Computed values

Crystal  Space group  Case  Theory  Result
ordered Hg₀.₇₅Zn₀.₂₅Te  Pm, no. 6  -3.6% uniaxial strain along [100], other dimensions held  r²SCAN  mean NN distance 2.715 Å; distance from tellurium to the closest atom in its first coordination shell 2.617 Å; maximum distance from Te to its first-shell neighbors 2.837 Å
ordered In₀.₂Ga₀.₈Sb  Imm2, no. 44  on the lattice of InAl4Sb5  r²SCAN  mean NN distance 2.684 Å; mean Ga-site bond distance (CN = 4) 2.679 Å
CrYF₆  R3̄, no. 148  -  r²SCAN  mean NN distance 1.938 Å; mean Y-site bond distance (CN = 6) 2.169 Å
ZrSn2S5Se  P3m1  on the lattice of TiSn2S5Se  r2SCAN+D3(BJ)  mean NN distance 2.561 Å; mean Zr-site bond distance (CN = 6) 2.599 Å
ordered In₀.₅Ga₀.₂₅Al₀.₂₅As  I4̄2m, no. 121  on the lattice of In2GaAlSb4  r²SCAN  mean NN distance 2.714 Å; mean As-site bond distance (CN = 4) 2.753 Å
V₂CSn  P6₃/mmc, no. 194  on the lattice of V2CGe  r²SCAN  mean NN distance 2.159 Å; mean Sn-site bond distance (CN = 6) 2.671 Å
Ga₃AgSc₂  P3m1, no. 156  on the lattice of Sc2CuGa3  r²SCAN  mean NN distance 2.599 Å; mean Ag-site bond distance (CN = 10) 2.786 Å
YSc4GaN6  P-3m1  on the lattice of YSc4InN6  r²SCAN  mean NN distance 2.289 Å; mean Ga-site bond distance (CN = 6) 2.234 Å
GaCsSe₂-mC16  -  on the lattice of CsAlSe2  r²SCAN  mean NN distance 2.759 Å; mean Ga-site bond distance (CN = 4) 2.414 Å
YSAt  P2₁/m, no. 11  on the lattice of BiSAt  r²SCAN  mean NN distance 2.857 Å; mean Y-site bond distance (CN = 3) 2.644 Å
AlB2-type ZrB2  P6/mmm  +1% biaxial strain in the (10-10) plane, other dimensions held  r²SCAN  mean NN distance 2.071 Å; distance from zirconium to the closest atom in its first coordination shell 2.562 Å; maximum distance from Zr to its first-shell neighbors 2.571 Å
Ni₂CoIrSi₂  P4mm, no. 99  on the lattice of IrPdNi2Si2  r²SCAN  mean NN distance 2.331 Å; mean Co-site bond distance (CN = 13) 2.733 Å
ordered In₀.₅Al₀.₂₅Ga₀.₂₅Se  C2, no. 5  on the lattice of In2AlGaS4  PBEsol  mean NN distance 2.546 Å; mean Se-site bond distance (CN = 2) 2.406 Å
Cu₂BaO₂  I4₁/amd, no. 141  +3% shear strain between [100] and [001]  HSE06  mean NN distance 1.993 Å; distance from oxygen to the closest atom in its first coordination shell 1.831 Å; maximum distance from O to its first-shell neighbors 1.839 Å
Rb₃CsTeHI  Imm2, no. 44  +1.5% shear strain between [100] and [010]  r²SCAN  mean NN distance 3.208 Å; distance from tellurium to the closest atom in its first coordination shell 3.608 Å; maximum distance from Te to its first-shell neighbors 4.017 Å
CrZnAl2  I-4m2  on the lattice of WZnAl2  r²SCAN  mean NN distance 2.618 Å; mean Cr-site bond distance (CN = 12) 2.746 Å